Computed values

1. WN (space group Pm-3m, cubic), Al on the N site (AlN), Δμi ≤ 0 and vacancy E_f ≥ 0 as the only bounds on the rich limits, no limits from other compounds: optB86b-vdW on r2SCAN geometries (remark: not checked against measurements) solution energy of Al under W-rich conditions, relative to bulk Al 0.26 eV, solution energy of Al under N-rich conditions, relative to bulk Al 1.34 eV
2. interstitial Zn in amorphous Si3N4, charge state q = +2, electron chemical potential at midgap, average over the cells' most stable sites: HSE06 on r2SCAN geometries (remark: not checked against measurements; a learned potential made the glass; the guest binds to a flaw of the glass in some cells) solution energy with a gas-phase Zn atom as reference -0.03 eV
3. amorphous SiOCN with 11% H (modelled as Si40O40N18C10H14), one Cl2 molecule, at one cell's lowest site, centred 3.14 Å from the nearest atom of the undisturbed glass, closest contact Cl to H 2.40 Å: PBE0-D3(BJ) on r2SCAN+rVV10 geometries (remark: not checked against measurements; the glass is a bond-switching model; for the intact gas, which may also react with the glass) gas insertion energy E_ins (w.r.t. the free gas, negative for binding) -0.71 eV
4. Ti3SiC2 (space group P63/mmc, hexagonal), Co on the C site (CoC): DFT (r2SCAN) (remark: not checked against measurements) E_sol(Co), μ_Co = E_bulk(Co), μC = E(diamond) 4.71 eV